Calculated properties

According to SevenNet-l3i5 (machine-learned potential), HgCd2SeTe2 in P3m1 (remark: without LO-TO splitting) has an ω_max(Γ) of 162 cm-1.
At the PBEsol level, hexagonal Zn4SSe3 in P-6m2, No. 187 shows a mean atomic volume of 22 Å3/atom.
According to PBE, tetragonal NiGaAl2 in P42/mnm, No. 136 has a ΔH_f of -0.3 eV per atom.
According to PBE, BaAl2Si2 in Pnma (-1.5% biaxial strain in the (001) plane) has a longest Si–neighbour distance in the first coordination sphere of 2.569 Å.
At the PBEsol level, orthorhombic SiO2 in Ima2, No. 46 (+0.8% equibiaxial strain in (001)) (remark: doubtful) shows a direction-averaged hole mass m_h (harmonic mean) of 3.810 mₑ.
According to vdW-DF-C09, trigonal Ag2CuSn in P3m1, No. 156 (at 10 GPa) has a density of states within about 0.2 eV of the Fermi energy of 0.281 states/eV per atom.
According to r²SCAN, orthorhombic Ta2O5 in Pmm2, No. 25 ([001], [100] shear strain component = +2.25%) has a m_e* of 0.59 mₑ.
At the r²SCAN level, rhombohedral CoPdSi4 in R-3m, No. 166 (-2% [0001] uniaxial strain) shows a mean atomic volume of 14 Å3/atom.
According to r2SCAN+rVV10, a freestanding sheet of Sn3BiSb5Te12 has an electron affinity χ of 4.3 eV.
According to GFN1-xTB (tight binding), orthorhombic InGaN2 in Pmc21, No. 26 (+1.5% [010] uniaxial strain) has a mean atomic volume of 15 Å3/atom.
At the EAM (force field) level, rhombohedral Pt4Pd in R-3m, No. 166 (+1.6% biaxial (0001) strain at constant perpendicular cell length) shows a strain energy of 13.55 meV atom⁻¹ and an average in-plane stress (tensile positive) of 8.527 GPa.
At the LDA level, hexagonal CaZnGeSb2 in P-6m2, No. 187 shows a density of states within about 0.2 eV of the Fermi energy of 0.344 states/eV per atom.